Relaxed structures from a DFT study of In on Ge's site next to interstitial F in Ge (Fd-3m)

They can include metastable forms and reference structures, such as a clean host or a free molecule. Learned potentials proposed many of the starting structures, and made any amorphous part.

A periodic cell (FGe255In, charge -2), relaxed in r2SCAN:
257
Lattice="-11.3521 11.3521 11.3521 11.3521 -11.3521 11.3521 11.3521 11.3521 -11.3521" pbc="T T T"
Ge 12.772 7.107 -7.107
Ge 9.929 9.933 -7.096
Ge 7.131 12.769 -7.063
Ge 8.51 5.68 -5.68
Ge 14.174 5.689 -5.688
Ge 11.348 8.516 -5.68
Ge 8.537 11.355 -5.652
Ge 5.68 14.195 -5.676
Ge 7.091 4.259 -4.258
Ge 12.78 4.266 -4.266
Ge 4.255 7.092 -4.256
Ge 9.927 7.101 -4.256
Ge 15.606 7.093 -4.263
Ge 7.092 9.935 -4.259
Ge 12.771 9.931 -4.256
Ge 18.437 4.249 -4.248
Ge 11.346 5.677 -2.851
Ge 2.835 2.829 -2.829
Ge 8.513 2.843 -2.843
Ge 14.181 2.837 -2.836
Ge 5.672 5.678 -2.837
Ge 8.507 8.519 -2.839
Ge 14.187 8.509 -2.838
Ge 5.673 11.354 -2.841
Ge 2.839 14.188 -2.841
Ge 12.661 1.478 -1.477
Ge 7.1 1.42 -1.42
F 15.625 1.437 -1.436
Ge 18.457 1.415 -1.415
Ge 4.256 4.255 -1.418
Ge 9.9 4.295 -1.417
Ge 15.604 4.268 -1.414
Ge 1.42 7.098 -1.42
Ge 7.077 7.112 -1.418
Ge 12.762 7.093 -1.42
Ge 4.251 9.939 -1.42
Ge 9.93 9.934 -1.417
Ge 1.424 12.766 -1.42
Ge 7.092 12.77 -1.419
Ge 4.255 15.607 -1.419
Ge 1.419 18.445 -1.417
Ge 2.835 0.001 0
Ge 8.52 0 0.001
In 14.232 0.044 -0.042
Ge 19.874 0.001 0
Ge 5.678 2.836 -0.002
Ge 17.026 2.837 0.008
Ge 11.306 2.868 -0.024
Ge 2.836 5.675 -0.001
Ge 8.489 5.7 -0.003
Ge 14.19 5.686 0
Ge 0.008 8.523 0.002
Ge 5.664 8.524 0.001
Ge 11.348 8.513 -0.002
Ge 2.838 11.353 0.002
Ge 8.511 11.353 0.001
Ge 0.009 14.18 0.001
Ge 5.666 14.182 0.002
Ge 2.838 17.027 0.001
Ge 1.414 -1.415 1.415
Ge 7.099 -1.42 1.42
Ge 18.429 -1.41 1.41
Ge -1.422 1.42 1.428
Ge 4.258 1.414 1.414
Ge 9.941 1.417 1.423
Ge 12.779 4.24 1.41
Ge 1.416 4.256 1.419
Ge 7.096 4.255 1.418
Ge -1.408 7.107 1.417
Ge 4.254 7.093 1.418
Ge 9.933 7.092 1.42
Ge 1.422 9.937 1.423
Ge 7.093 9.934 1.422
Ge 4.252 12.767 1.425
Ge 1.418 15.608 1.422
Ge 7.081 15.596 1.422
Ge 12.732 -1.457 1.457
Ge 15.667 1.478 1.529
Ge 2.835 -2.829 2.829
Ge 8.514 -2.842 2.843
Ge 19.853 -2.828 2.828
Ge -0.002 0.002 2.841
Ge 5.677 -0.001 2.837
Ge 2.836 2.828 2.828
Ge 8.516 2.831 2.837
Ge -2.838 2.852 2.843
Ge 0.001 5.68 2.841
Ge 5.676 5.67 2.833
Ge 11.361 5.664 2.828
Ge -2.835 8.516 2.841
Ge 2.839 8.511 2.839
Ge 8.517 8.511 2.837
Ge -0.004 11.354 2.839
Ge 5.676 11.35 2.844
Ge 2.835 14.191 2.844
Ge 8.513 14.186 2.839
Ge -0.004 17.032 2.837
Ge 5.671 17.028 2.839
Ge 14.16 -2.854 2.855
Ge 11.335 -0.029 2.854
Ge 17.056 0.025 2.883
Ge 14.214 2.868 2.883
Ge 15.606 -1.422 4.249
Ge 12.767 1.417 4.249
Ge 4.255 4.24 4.241
Ge 9.944 9.935 4.245
Ge 7.093 -4.259 4.259
Ge 12.777 -4.279 4.279
Ge 18.443 -4.254 4.254
Ge 4.257 -1.417 4.255
Ge 9.91 -1.412 4.279
Ge 1.419 1.417 4.26
Ge 7.094 1.418 4.26
Ge -1.415 4.257 4.262
Ge 9.935 4.255 4.254
Ge 15.606 4.295 4.289
Ge -4.258 7.101 4.262
Ge 1.417 7.096 4.26
Ge 7.094 7.091 4.252
Ge 12.77 7.092 4.256
Ge -1.419 9.933 4.26
Ge 4.257 9.925 4.259
Ge 1.409 12.773 4.26
Ge 7.1 12.769 4.259
Ge -1.425 15.609 4.252
Ge 4.254 15.616 4.259
Ge 8.505 -5.684 5.684
Ge 14.184 -5.695 5.695
Ge 5.671 -2.838 5.676
Ge 11.347 -2.842 5.675
Ge 17.02 -2.836 5.673
Ge 2.838 -0.001 5.678
Ge 8.494 -0.005 5.695
Ge 14.188 0 5.67
Ge 0.004 2.839 5.683
Ge 5.675 2.835 5.675
Ge 11.353 2.831 5.673
Ge -2.835 5.68 5.679
Ge 2.84 5.652 5.652
Ge 8.517 5.673 5.672
Ge 14.192 5.7 5.7
Ge -5.676 8.519 5.683
Ge 0.009 8.524 5.688
Ge 5.688 8.509 5.676
Ge 11.353 8.512 5.672
Ge 8.526 11.337 5.664
Ge -2.863 11.355 5.652
Ge 2.838 11.353 5.667
Ge -0.006 14.204 5.676
Ge 5.668 14.183 5.67
Ge 12.768 -7.108 7.108
Ge 9.93 -4.259 7.096
Ge 7.081 -1.421 7.108
Ge 12.769 -1.42 7.09
Ge -1.404 1.418 7.113
Ge 4.255 1.419 7.098
Ge 9.929 1.418 7.096
Ge 15.609 1.42 7.089
Ge -4.257 4.259 7.098
Ge 1.42 4.259 7.097
Ge 7.096 4.254 7.094
Ge 12.772 4.255 7.094
Ge -7.097 7.112 7.113
Ge -1.417 7.098 7.098
Ge 4.254 7.063 7.058
Ge 9.937 7.091 7.096
Ge -4.256 9.935 7.097
Ge 1.427 9.942 7.113
Ge 7.103 9.943 7.086
Ge 12.768 9.934 7.096
Ge -7.096 12.771 7.098
Ge -1.452 12.769 7.058
Ge 4.252 12.767 7.085
Ge 9.93 12.769 7.089
Ge 8.519 -8.521 8.521
Ge 5.668 -5.67 8.522
Ge 11.351 -5.676 8.518
Ge 8.513 -2.838 8.518
Ge 14.188 -2.836 8.512
Ge 0.009 -0.001 8.525
Ge 5.666 -0.002 8.523
Ge 11.353 -0.001 8.512
Ge -2.838 2.838 8.518
Ge 2.839 2.841 8.516
Ge 8.515 2.835 8.515
Ge -5.677 5.678 8.518
Ge 0 5.679 8.521
Ge 5.68 5.677 8.509
Ge 11.356 5.67 8.513
Ge -8.516 8.524 8.525
Ge -2.836 8.516 8.521
Ge 2.862 8.469 8.485
Ge 8.514 8.509 8.501
Ge 5.674 11.344 8.516
Ge -5.674 11.354 8.516
Ge -0.046 11.377 8.485
Ge 11.345 11.35 8.514
Ge 12.765 -9.937 9.937
Ge 9.93 -7.088 9.935
Ge 7.101 -4.259 9.935
Ge 4.252 -1.424 9.937
Ge 9.935 -1.417 9.933
Ge 1.424 1.421 9.938
Ge 7.092 1.419 9.934
Ge 9.948 4.24 9.934
Ge -1.423 4.257 9.935
Ge 4.257 4.263 9.933
Ge -4.259 7.092 9.935
Ge 1.415 7.104 9.935
Ge 7.131 7.063 9.935
Ge 4.315 9.824 9.875
Ge -7.094 9.939 9.938
Ge -1.411 9.93 9.935
Ge 9.93 9.925 9.932
Ge 8.537 5.652 11.349
Ge 5.704 8.469 11.328
Ge 11.345 -8.513 11.354
Ge 8.526 -5.663 11.367
Ge 5.676 -2.844 11.354
Ge 2.838 -0.002 11.352
Ge 8.511 -0.001 11.351
Ge 0.001 2.841 11.353
Ge 5.673 2.841 11.35
Ge -2.858 5.657 11.357
Ge 2.836 5.683 11.353
Ge -5.675 8.516 11.353
Ge -0.017 8.498 11.382
Ge 11.35 8.511 11.35
Ge 7.103 -7.086 12.761
Ge 4.257 -4.259 12.78
Ge 1.422 -1.422 12.767
Ge 7.093 -1.421 12.771
Ge -1.417 1.42 12.769
Ge 4.251 1.421 12.766
Ge 9.93 1.418 12.77
Ge 1.417 4.262 12.772
Ge 7.092 4.259 12.77
Ge -7.095 7.098 12.77
Ge -1.442 7.073 12.764
Ge 4.254 7.104 12.775
Ge 9.929 7.096 12.772
Ge 5.688 -5.675 14.195
Ge 2.839 -2.839 14.194
Ge 0.008 -0.002 14.181
Ge 5.664 -0.001 14.18
Ge 2.836 2.841 14.189
Ge 8.507 2.839 14.186
Ge -0.005 5.678 14.195
Ge 5.668 5.679 14.189
Ge 4.254 -1.417 15.612
Ge 1.42 1.42 15.607
Ge 7.077 1.418 15.593
Ge -1.422 4.256 15.611
Ge 4.255 4.257 15.612
Ge 2.836 0.001 17.03
Ge -0.001 2.834 17.028
Ge 5.672 2.838 17.027
